Simulation summary

(101)-oriented CuAl2-type FeZr₂ surface, d_slab = 4.2 Å / PBEsol / density of states within about 0.2 eV of the Fermi energy: 1.311 states/eV per atom
(010)-oriented monoclinic platinum palladium telluride PtPdTe₄ surface (No. 12), d_slab = 6.1 Å / PBEsol (remark: doubtful) / density of states within about 0.2 eV of the Fermi energy: 0.393 states/eV per atom
gamma-MoC (P-6m2), (11-20) surface, 5.8 Å film / PBEsol / density of states within about 0.2 eV of the Fermi energy: 0.564 states/eV per atom
(112̄0)-oriented hexagonal hafnium molybdenum nitride HfMoN₂ surface (No. 187), d_slab = 5.5 Å / LDA / density of states within about 0.2 eV of the Fermi energy: 0.259 states/eV per atom
cubic Ta₃Cu intermetallic (No. 221), (111) slab, d_slab = 7.0 Å / PBEsol / density of states within about 0.2 eV of the Fermi energy: 1.041 states/eV per atom
(100)-oriented tetragonal niobium titanium oxide NbTiO₄ surface (No. 119), d_slab = 7.9 Å / PBE (remark: doubtful) / density of states within about 0.2 eV of the Fermi energy: 0.273 states/eV per atom
C54-TiSi₂ / PBEsol / density of states within about 0.2 eV of the Fermi energy: 0.374 states/eV per atom
(110)-oriented body-centered cubic Ra surface, d_slab = 17.9 Å / PBEsol / density of states within about 0.2 eV of the Fermi energy: 1.042 states/eV per atom
AuCu₃ intermetallic, slab cut parallel to the (111) plane, ca. 11 Å thick, outermost copper exchanged for silver / r2SCAN (remark: doubtful) / density of states within about 0.2 eV of the Fermi energy: 0.344 states/eV per atom
δ′-NbN (P63/mmc), (10-10) surface, 7.7 Å film / PBEsol / density of states within about 0.2 eV of the Fermi energy: 0.467 states/eV per atom
(010)-oriented orthorhombic Ti₂Hf₂CN surface (No. 65), d_slab = 15.3 Å / PBE / density of states within about 0.2 eV of the Fermi energy: 0.718 states/eV per atom
(101)-oriented tetragonal nickel thallium sulfide Ni₂TlS₂ surface (No. 139), d_slab = 10.7 Å / LDA / density of states within about 0.2 eV of the Fermi energy: 0.972 states/eV per atom